DFT results

[LDA] In2PAs (P-4m2), at 1 GPa: calculated smallest direct gap = 0.180 eV
[HSE06@PBE] antimony trichloride (R3̄), at a pressure of 1 GPa: calculated smallest direct gap = 4.279 eV
[HSEsol] CuGaSTe (I2₁2₁2₁), under biaxial strain of -2.4% in the (010) plane: calculated smallest direct gap = 1.172 eV
[PBE0] In3P2As (P3m1): calculated smallest direct gap = 1.666 eV
[HSE06@PBE] ordered AgI₀.₅Br₀.₅ (Amm2): calculated smallest direct gap = 2.153 eV
[PBE0@PBE] alpha-cadmium sulfate (Pmn2₁): calculated smallest direct gap = 5.899 eV
[HSE06@PBE] GeBi₂Sb₂Te₇ (P3̄m1) (remark: doubtful: the step to a band edge, which was taken from another method's bands, may not hold here): calculated smallest direct gap = 0.444 eV
[HSE06@PBE] zinc selenide (F4̄3m), lattice parameters set to ZnS values: calculated smallest direct gap = 3.138 eV; vs measured: unstrained ZnSe (wurtzite, P63mc): band gap 2.8 eV (0 K, direct)
[HSE06] Ga₂BAs₃ (P3m1), at a pressure of 1.5 GPa: calculated smallest direct gap = 0.886 eV
[HSE06] ordered Hf₀.₂₅Ti₀.₇₅O₂ (Cm): calculated smallest direct gap = 4.109 eV
[PBE+D3(BJ)] calcium cadmium bromide (CaCdBr₄) (P2/m), uniaxial strain ε = +3% along [001]: calculated smallest direct gap = 2.951 eV
[HSE06@PBE] zirconia (P4₂/nmc): calculated smallest direct gap = 6.144 eV; vs measured: ZrO2 (tetragonal, P42/nmc): smallest direct gap 5.87 eV (film, nanostructure, 5 nm layers in Al2O3 nanolaminate, Al2O3 absorption subtracted, optical transmission and reflection)